Computed values

At the hybrid DFT (HSE06) level, GaIn3S3Se in No. 6 (biaxially strained by -1% in the (001) plane) shows a longest distance from Ga to its first shell of neighbours of 2.677 Å and a strain normal to the (001) plane of 0.283 %.